Simulation summary

| formula | system | functional | remark | Al 2p3/2 binding energy shift relative to the substrate peak [eV] |
|---|---|---|---|---|
| amorphous Al2O3 with 7.2 OH per nm² | surface Al atom (bonded to 4 O; 2.9 Å below the adsorbate-free surface's top heavy atom) beside reacted CF2 (turned into CH2F2O (with H2O from the slab, with no bond to the surface)), coverage 0.90 per nm² | PBEsol ΔSCF on r2SCAN+rVV10 geometries | its lab check passed, but had no case like this; one small patch, and a learned potential made the glass; the surface is metastable, as it has a lower form; other products may be lower | 0.37 |